Calculated properties

Task: estimate the DFT-r2SCAN result for the (010) surface of Zn2TaN3 [#36] (remark: on (010), with the saddle 0.19 eV below the gas).
Answer: kinetic barrier to dissociative adsorption of CH4 gas with the r2SCAN meta-GGA 0.00 eV